First-principles data

According to HSE06 on r2SCAN geometries, the P63mc phase of ZnO incorporating 2.6×10²¹ Mo atoms per cm³ in place of 6.25% of its Zn atoms (periodic array of neutral dopants, at the undoped r2SCAN lattice, site symmetry m, no spin-orbit coupling) (remark: not checked against measurements; another form is close in energy, and other methods may prefer it) has a computed mean energy of the lowest majority-spin Mo d level in the gap above the valence band edge of 1.33 eV, a computed bottom of the lowest majority-spin Mo d level in the gap (above the valence band edge) of 1.20 eV, a computed top of the lowest majority-spin Mo d level in the gap above the valence band edge of 1.47 eV, a filling of the lowest spin-majority Mo d state in the bandgap of 100 % and a share on Mo of the lowest majority-spin Mo d level in the gap of 74 %.